* HfTaNbC3 in P3m1, +2.4% (11-20) biaxial strain: PBEsol average volume per atom 11.8 Å³/atom
* In4HgSeTe2 in P2/m: HSEsol (remark: doubtful: differences from other cells or methods may come from unequal k-meshes, smearings or other settings) near-Fermi-level density of states (DOS, window half-width ≈ 0.2 eV) 0.328 states/eV per atom
* PbFCl-type LaSF: SOGGA heat of formation -3.12 eV per atom
* Nb2CSi in P63/mmc: r2SCAN heat of formation -0.64 eV per atom
* Mn2CoNi in I-4m2: PBEsol (remark: doubtful) magnetic moment 0.32 μB/atom
* M'-GdTaO4, -2% (001) biaxial strain: PBEsol+SOC max. atomic spin moment m_s 6.740 Bohr magnetons, largest absolute orbital contribution to an atom's magnetic moment 0.014 Bohr magnetons
* FrPtF6 in R-3m: r2SCAN (remark: doubtful: two programs disagree under PBEsol) unit cell dimension a 5.770 Å, unit cell dimension c 15.85 Å
* In2GaP3 in I-4m2, external pressure of 1 GPa: r2SCAN lowest zone-center optical phonon frequency (negative if imaginary) 66.56 cm-1, lattice thermal conductivity (κ_xx + κ_yy + κ_zz)/3 at room temperature 45.68 W m⁻¹ K⁻¹, phonon thermal conductivity perpendicular to the c-axis at room temperature 49.65 W m⁻¹ K⁻¹, average κ_L at room temperature (isotopically pure) 46.84 W m⁻¹ K⁻¹
* MgTlInSnS4 in I222: r2SCAN average volume per atom 25.4 Å³/atom
* Sc3InN4 in Pmmm, +2.4% (010) biaxial strain: revTPSS computed minimum direct energy gap 0.645 eV
* MnRh2Al3 in P4/mmm, +2% (110) biaxial strain: r2SCAN average volume per atom 13.7 Å³/atom
* Sn3Pb2Si3 in P3m1, +0.5% (10-10) biaxial strain: r2SCAN (remark: doubtful: differences from other cells or methods may come from unequal k-meshes, smearings or other settings; without LO-TO splitting) highest Γ-point phonon frequency 320 cm-1
* Nb5Pt3 in Cmmm: HSE03 near-Fermi-level density of states (DOS, window half-width ≈ 0.2 eV) 0.638 states/eV per atom
* BaMg2O3 in Immm, +0.8% (100) biaxial strain: rigid-ion Morse (force field) energy relative to the unstrained structure 0.634 meV per atom, mean in-plane normal stress in the tension-positive convention 0.955 GPa
* NiAu2In4 in R-3m: AM05 computed electronic band gap 0.00 eV
* Cu2NiI4 in I-42m: PBEsol heat of formation -0.27 eV per atom